Computed values

Formula; Space group; Case; Theory; Remark; Result
VRh₈(100) surface; I4/mmm; 8.0 Å thick layer; MS1; -; theoretical energy gap 0.0 eV
CoPdGe₂Si₂; R3m; -; DFT-r2SCAN; -; "lattice constant a 3.954 Å; c-axis length 20.13 Å"
V4Ru4Ir5; I4/m; (100) surface, 9.7 Å film; r²SCAN+SOC; -; electron work function 4.5 eV
Ga₁₃Pb₂Al₁₀N₂₅; P1; pair in the far arrangement; DFT-r2SCAN; doubtful: the cell isn't fully relaxed; "theoretical largest spacing between adjacent energy levels near the Fermi level 1.760 eV; theoretical E_gap (HOMO-LUMO) 0.160 eV"
CaZrP₂; R3m; -; r²SCAN+SOC; doubtful: it includes the strain energy of another functional's geometry; formation energy -1.4 eV atom⁻¹
Ta2RuAl3; P63/mmc; (10-10) surface, 8.8 Å film; optB88-vdW; doubtful: it includes the strain energy of another functional's geometry; surface energy σ 1.9 J/m^2
Y₃GeC(100) surface; Cmcm; 5.5 Å thick layer; DFT-PBEsol; doubtful: the cells may differ in a second way, such as a distortion that only some of them made, so their differences needn't come from the stated change; surface energy σ 1.4 J/m^2
Mg₃RuPd₂Sn₃(101̄0) surface; P6̄2m; 19.7 Å thick layer; r²SCAN+SOC; doubtful: it includes the strain energy of another functional's geometry; surface energy σ 1.1 J/m^2